Computed values

[ωB97M-V//ωB97X-D3(BJ)] gaseous B(SiH3)Cl2, name: dichloro(silyl)borane: B 2p contribution to the orbital occupied by the extra electron at the optimized anion geometry = 52 %, Cl 3p contribution to the orbital occupied by the extra electron at the optimized anion geometry = 17 %, H 1s contribution to the orbital occupied by the extra electron at the optimized anion geometry = 8 %, share of the attached electron's orbital in the relaxed anion not accounted for by the isolated atoms' occupied shells = 17 %, √⟨r²⟩ of the excess-electron orbital at the anion's equilibrium structure = 1.9 Å
[HSE06 on r2SCAN geometries] amorphous In-Ga-Zn oxide (In:Ga:Zn = 1:3:6), Zn atom (bonded to 5 O; 2.73 Å from the defect) at interstitial H (charge -1; as a hydroxyl; nearest metals Zn at 2.3 Å, Zn at 2.4 Å, Ga at 2.4 Å, Zn at 2.7 Å and Zn at 2.9 Å) (remark: such values missed their lab check; a learned potential made the glass; metals trap two of the electrons, and in HSE06 such forms are almost never as stable as charge +1): ⁶⁷Zn quadrupolar coupling constant C_Q = 25.0 MHz
[PBEsol] tetragonal (P42/nmc) Hf0.5Zr0.5O2 with Sr on 3.12% of the cation sites and compensating vacancies on 1.56% of the O sites, clamped to the polar phase's (111) plane at -2% biaxial strain, in its own lowest orientation, one quasi-random Zr16Hf15SrO63 cell (remark: not checked against measurements; the tetragonal cell is distorted, and is tetragonal only on average): ⟨ε_∞⟩ = 5.29
[optB86b-vdW on r2SCAN geometries] ruthenium aluminide (space group Pm-3m, cubic), Pt diffusion via vacancies, on the Ru sublattice, in a pair with one Ru vacancy (remark: not checked against measurements; activation energies built on it missed their lab check): barrier to long-range 3D migration = 2.30 eV, E_saddle,max (solute hops) − E_min (solute–vacancy pair) = 2.30 eV
[scalar-relativistic PBE0] isolated neutral Y–Au diatomic system, lowest potential curve found, separated-atom asymptote set to zero (remark: not checked against measurements): E_int at R = 0.35 Å = 10399.9 eV, E_int at R = 0.4 Å = 7163.2 eV, E_int at R = 0.45 Å = 5022.5 eV, E_int at R = 0.5 Å = 3563.9 eV, E_int at R = 0.6 Å = 1925.7 eV, E_int at R = 0.7 Å = 1121.0 eV
[r2SCAN+rVV10] clean (110) surface of W, reaction F* + BF2* → BF3 (ligand's removal by a reducing agent's fragment; following BF3 → BF2* + F*; the grafted B is bonded to two W of the surface), cell cross-section 1.13 nm² parallel to the surface (remark: not checked against measurements): barrier height = 0.28 eV, reverse barrier from the adsorbed products = 0.39 eV
[r2SCAN] non-crystalline InGaZnO4 formed by cooling at 270 kelvin per picosecond, Ga atom (bonded to 4 O; 2.49 Å from the defect) at interstitial H (charge -1; as a hydroxyl; nearest metals Ga at 2.5 Å, Zn at 2.6 Å, Ga at 2.6 Å, In at 2.8 Å and Ga at 3.0 Å) (remark: such values missed their lab check; a learned potential made the glass; metals trap two of the electrons, and in HSE06 such forms are almost never as stable as charge +1; includes a lasting rearrangement of the glass; the sign means little, as η is near 1): ⁷¹Ga quadrupole coupling C_Q (eQV_zz/h) = -22.0 MHz, EFG asymmetry parameter η = 0.92
[RPBE//r2SCAN+rVV10] Si0.5Ge0.5(100)-(2×1) with one H per dimer atom, etch step (*Ge)2(*SiH)GeH + F2(g) → (*Ge)2GeHF + *SiHF (F2 breaking the Ge-Si dimer bond), simulation cell with a 1.22 nm² cross-section parallel to the surface (remark: not checked against measurements; one random arrangement of the alloy): ΔE_rxn (separated reactants → product) = -6.24 eV, reaction energy ΔE = E(product) − E(separated reactants), most favorable site found = -6.37 eV
[r2SCAN ΔSCF on r2SCAN+rVV10 geometries] Mo(110), with half a layer of O in threefold hollows (2×1), Hf atom (bonded to 4 Br, and to 2 O of the surface) of intact adsorbed HfBr4, coverage 0.89 per nm² (remark: its lab check passed, but had no case like this; partly dissociated, with a bond stretched by over 18%; its calibration, in a metal, may not carry over; less sure for a transition metal in a compound): binding energy E_b of the hafnium 4f7/2 level with respect to the Fermi energy after calibration to one experimental line = 16.34 eV
[HSE06 on r2SCAN geometries] amorphous In-Ga-Zn oxide (In:Ga:Zn = 4:2:3), O atom (bonded to 4 In at 2.10 to 2.32 Å), defect-free, quenched sample 1 (remark: such values missed their lab check; a learned potential made the glass; the sign means little, as η is near 1): C_Q(¹⁷O) = -2.03 MHz
[detailed balance with unit sticking on rev-vdW-DF2] CH3* on N/Ti-terminated TiN(100) (remark: this method missed its lab check on binding energies): log10(k_d/s⁻¹) for desorption at 200 °C = -2.9, log10(k_d/s⁻¹) for desorption at 300 °C = 0.2, log10(k_d/s⁻¹) for desorption at 400 °C = 2.4
[harmonic transition-state theory on rev-vdW-DF2] H loss from adsorbed Mo(NH)(OH) to give MoO(NH)* and H* on β-Mo2N(001) with Mo/N termination (remark: this method missed its lab check on barriers): log10(k_f/s⁻¹) at 200 °C = 4.4, log10(k_f/s⁻¹) at 300 °C = 5.9, log10(k_f/s⁻¹) at 400 °C = 6.9, log10 of the reverse rate constant in s⁻¹ at 300 °C, per site at unit coverages = -0.6